Computed values

At the DFT (PBEsol) level, RaCa2Sb2 (space group P-3m1) shows a compression modulus of 32 GPa.
At the EAM (force field) level, WAu4 (space group I4/m) shows a compression modulus of 160 GPa.
According to PET-OMAD-S+D3(BJ) (machine-learned potential), In3Ga4P7 (space group R3m) has a compression modulus of 76 GPa.
At the MACE-MPA-0 (machine-learned potential) level, HfZr5C3O2 (space group Cm) shows a compression modulus of 184 GPa.
According to DFT (PBEsol), PdAuIn4 (space group P4/mmm) has a compression modulus of 82 GPa.
According to SevenNet-0 (machine-learned potential), TiNbCN (space group I41md) has a compression modulus of 276 GPa.
At the PET-OMat-S (machine-learned potential) level, Zr2TaFe (space group P4mm) shows a compression modulus of 114 GPa.
According to PET-OMat-S (machine-learned potential), SrAu3Si2 (space group C2/m) has a compression modulus of 77 GPa.